Calculated properties

r²SCAN predicts that Pd at the Σ3 (111)[1-10] symmetric tilt grain boundary in bcc Mo (one solute atom per 0.69 nm²) (remark: this method missed its lab check) has a min E<sub>seg</sub> vs. substitutional solute in bulk Mo (E<sub>seg</sub> < 0: segregation favored) of -1.33 eV.